First-principles data

formula & symmetry & system & method & remark & result \\
\hline
Cl/Si0.5Ge0.5(100)-(2×1) at a coverage of 1 Cl per dimer atom & - & recoil ejection of SiCl from the surface, center-of-mass impulse on SiCl along the outward normal, with its Si atom 2.03 Å below the highest atom and 3 Si-Ge bonds to the substrate, cell area 1.22 nm², T = 0 K & r²SCAN & Bader's method divides the host's own bonds unreliably & Bader charge on the kicked Si atom before the kick 1.02 e; pre-recoil average Bader net charge of the germanium atoms bonded to it -0.06 e \\
gaseous NbF3⁻ & - & doublet, anion of: niobium trifluoride & ωB97X-D3(BJ) & a ground state's spin is unsure & shortest Nb–F bond length (central atom to ligand) 1.905 angstrom; longest Nb–F distance from the central atom to a ligand 1.925 angstrom; minimum F-Nb-F angle 103 degrees; largest ∠F–Nb–F 133 degrees \\
clean Ru(0001) surface & - & reaction Hhfac → C5HF6O2* + H* (by C-H scission; Hhfac = hexafluoroacetylacetone (enol)), 1.01 nm² of surface per supercell & optB88-vdW//r2SCAN+rVV10 & r2SCAN+rVV10 missed its lab check on barriers & activation barrier relative to the adsorbed state 0.76 eV; transition-state energy relative to the separated reactants -1.46 eV \\
Al2La & Fd-3m & - & RPBE & not checked against measurements & unbound Schottky defect formation energy per f.u. 3.82 eV; antisite pair formation energy (non-interacting defects) 3.30 eV; E_f(V_Al + Al_i) at infinite separation 4.12 eV; E_f(V_La + La_i) at infinite separation 6.79 eV \\
a free-standing (112) film of 8 cation layers cut from tetragonal (P42/nmc) Hf0.5Zr0.5O2 & - & indexed on a 3.6 × 3.6 × 5.2 Å cell, Hf and Zr in alternate planes, with 1 H2O taken up on each face per 37 Å² cell & PBEsol on r2SCAN+rVV10 geometries & the same calculation in r2SCAN+rVV10 missed its lab check; it may have no barrier to the lower form; rough, as the bare film leaves this phase; only metastable & adsorption energy per H2O relative to the bare film (negative if favorable) -1.828 eV \\
amorphous Ta2O5 with 4.7 OH per nm² & - & reaction [C2H3O2]* + Ru(tmm)(CO)3 → [C2H3O2]Ru(tmm)(CO)2* + CO (Ru(tmm)(CO)3 = tricarbonyl(trimethylenemethane)ruthenium) at a full inhibitor layer of acetic acid (bound by AcOH + OH* → C2H3O2* + H2O; 3.9 per nm²), 1.27 nm² cell, gas at 10 Pa & transition-state theory on HSE06-D3(BJ)//r2SCAN+rVV10 & not checked against measurements; from a constrained structure, not a true saddle; one patch of a glass that a learned potential made; the slab has a lower form; with estimated vibrations & lg(k/s⁻¹) for the reaction starting from the adsorbed state, 250 °C -5.9 \\
a-InGaZnO (In:Ga:Zn = 2:3:1) & - & H atom (neighbours Ga at 1.61 Å (which has 3 O), Ga at 1.87 Å (4 O); nearest O at 2.37 and 2.42 Å) at an O vacancy holding one H (charge +1; as H on metal; the missing O was bonded to 1 In, 2 Ga and 1 Zn; nearest metals Ga at 2.0 Å, Ga at 2.2 Å, Zn at 2.2 Å, In at 2.6 Å and Ga at 2.9 Å) & HSE06 on r2SCAN geometries & such values missed their lab check, which had only other elements; a learned potential made the glass; includes a lasting rearrangement of the glass & ²H C_Q 0.074 MHz; EFG asymmetry parameter η 0.30 \\
two-atom system of uncharged O and Nb in free space & - & lowest-lying electronic state obtained & scalar-relativistic r2SCAN & - & relative energy E_rel of the second-lowest vs. the lowest electronic configuration found at 0.6 Å 0.09 eV; relative energy E_rel of the second-lowest vs. the lowest electronic configuration found at 0.7 Å 0.78 eV; relative energy E_rel of the second-lowest vs. the lowest electronic configuration found at 0.8 Å 0.28 eV; relative energy E_rel of the second-lowest vs. the lowest electronic configuration found at 0.9 Å 0.89 eV; relative energy E_rel of the second-lowest vs. the lowest electronic configuration found at 1 Å 0.95 eV \\
monoclinic IGZO & P2/m, No. 10 & complex of H at an interstitial site and a native O interstitial, ordered cation arrangement, net magnetization 1 μB (q = +2), 0 μB (q = +1), local-minimum rather than ground-state structure for q = +1 & HISS & the pair isn't bound at some charges; one vibration describes it poorly; such barriers missed their lab check, and real ones can be far lower & classical barrier for electron capture at charge state +2 (configuration-coordinate diagram) 0.64 eV; Marcus electron-capture barrier, q = +2 0.31 eV; classical barrier to hole trapping by the defect in charge state +1, from configuration-coordinate curves 0.12 eV; Marcus barrier for valence-band hole capture by the +1 charge state 0.06 eV \\
gaseous CH3CHNCHNHCH(CH3)2 & - & - & ωB97M-V//ωB97X-D3(BJ) & not checked against measurements & IE_ad 5.47 eV \\
monoclinic HfO2 & P21/c & Pd on Hf's site, net spin 0 μB at charge -2 and 1 μB at charge -3 & HISS + one-dimensional multiphonon theory with HSE06 coupling & other routes probably dominate; such values missed their lab check badly, and real capture can be far faster & σn (direct multiphonon, 300 K, q = -2) 1.3e-21 cm² \\
5-layer stack of MoS2 in AbA CaC BcB AbA BaB stacking & - & site letters run upward through the stack, cations lowercase and anions uppercase & LDA & not checked against measurements & a (fixed at the monolayer value) 3.120 angstrom; potential step ΔV (upper minus lower vacuum) 249.3 mV; 2D sheet polarization normal to the plane (positive toward the top) 2.207 pC/m \\
*CHCCH → *CHC + *CH on the Si-terminated (111) facet of CoSi2 & - & - & RPBE//rev-vdW-DF2 & - & activation barrier relative to the adsorbed reactant 1.36 eV \\
H-doped 180° (010) domain wall (H on the O site) in the polar orthorhombic Pca2_1 phase of Hf0.5Zr0.5O2 & - & tetragonal distortion in phase across the boundary, polar layers not offset, cation planes alternating along the c axis, net charge +1, defect at nonpolar parent coordinates (0.25, 0.75, 0.25), O site of coordination number 3, 53 Å² of boundary per defect, boundary motion with O confined to its cation tetrahedron & LDA on r2SCAN+rVV10 geometries & not checked against measurements; uncorrected for its images' field, which can attract the wall & barrier to the wall stepping through the defect in the more favourable direction 0.034 eV; energy barrier for the domain wall to step through the defect in the harder direction 0.072 eV; overall activation energy for the domain wall to cross the defect, easier direction 0.161 eV; maximum cumulative energy rise as the domain wall passes the defect, harder direction 0.188 eV \\
Si-O bond breaking by H2O, with assistance from H3PO4, in the water-solvated Si(OH)3-OSi(OH)F2 cluster model of SiO2 & - & 3 additional explicit water molecules, 1 M etchant, associative mechanism & ωB97M-V/SMD//B3LYP-D4 & this method missed its lab check & electronic energy of the pre-reaction complex with respect to the separated reactants -71.7 kJ mol⁻¹; TS1 electronic energy relative to the free reactants (Si-O bond forms) -35.7 kJ mol⁻¹; ΔE_elec of the first intermediate (adduct) vs. separated reactants -37.1 kJ mol⁻¹; electronic energy of TS2 (H transfer) relative to the separated reactants -2.7 kJ mol⁻¹; electronic energy ΔE of intermediate 2 (adduct) referenced to the free reactants -7.4 kJ mol⁻¹; ΔE‡_elec (separated reactants → TS3, Si–O bond rupture with H transfer) 0.9 kJ mol⁻¹ \\
monoclinic (P21/c) Hf0.5Zr0.5O2 with Sn on 6.25% of the cation sites & - & stress-free, one quasi-random Hf15Zr15Sn2O64 cell & r2SCAN+rVV10 & - & effective number of nearest neighbors of O 3.4; average length of bonds to O 2.133 angstrom \\